First-principles data

Calculations on CsNb18C9O6 (space group P-31m) with r2SCAN meta-GGA yield a formation enthalpy of -1.21 eV atom⁻¹. Calculations on Cu3Nb4O12 (copper niobium oxide) (space group Im-3) with r2SCAN meta-GGA (remark: the magnetic order is undecided) yield a largest local moment of 0.31 Bohr magnetons, a net magnetization of 0.05 T, a magnitude of the spin polarisation P at the Fermi energy of 100 % and a magnetic energy difference ΔE = E_other − E_FM (lowest-energy other order) of 3 meV per magnetic atom. Calculations on GeSb4Te4 (space group P-3m1) with r2SCAN+D4 yield a bulk elastic modulus of 34 GPa. Calculations on BaSb2Te4 (space group Pnma) with r2SCAN+rVV10 yield a formation enthalpy of -0.69 eV atom⁻¹. Calculations on intermetallic IrPd2Al2Bi (space group I4/mmm) with r2SCAN meta-GGA yield an average volume per atom of 17.2 A^3/atom. Calculations on the (011) facet of RbMnZnAs2 (rubidium manganese zinc arsenide) (space group Pnma) with r2SCAN meta-GGA yield a surface energy per unit area of 0.42 J/m². Calculations on PbCu12Zn6Ge5S24 (space group P1) with r2SCANh yield a formation enthalpy of -0.57 eV atom⁻¹. With r2SCAN+rVV10, we obtain for AgClS4Zn4 (space group P2_13) a net magnetization of 0.00 μB per atom. With r2SCAN meta-GGA, we obtain for the (001) surface of RbSc3Ru2Sn (space group I4/mmm) a surface energy per unit area of 0.09 J/m². With r2SCAN+U, we obtain for Mg5Co2O8 (magnesium cobalt oxide) (space group Immm) (non-spin-polarized) an average volume per atom of 9.3 A^3/atom. Calculations on Cd2In2Te5 (cadmium indium telluride) (space group C2) with r2SCAN+rVV10 yield a calculated direct band gap of 1.15 eV. With r2SCAN meta-GGA, we obtain for Be4O7Te (space group P6_3mc) a formation enthalpy of -2.36 eV atom⁻¹.